Compound & System & Method & Remark & ω_harm [cm⁻¹] & Anharmonic frequency (Morse estimate) [cm⁻¹] & Vibrational wavenumber in the harmonic approximation with hydrogen exchanged for deuterium [cm⁻¹] \\
\hline
α-cristobalite SiO2(101) with 4.9 single silanols per nm² & band of the O-H stretch of OH bonded to Zr (the 2nd highest in wavenumber of 3 such; one mode per cell) at the reacting site before the step Zr-O-H* + Hf(NMe2)4 → Zr-O-Hf(NMe2)3* + HNMe2 (earlier: ZrCl4 binds at O-H and loses Cl as HCl, then H2O replaces the grafted group's Cl with OH, releasing HCl (three times)), 1.6 nm² cell & r2SCAN+rVV10 & such values missed their lab check in r2SCAN+rVV10 & 3841 & 3655 & 2797 \\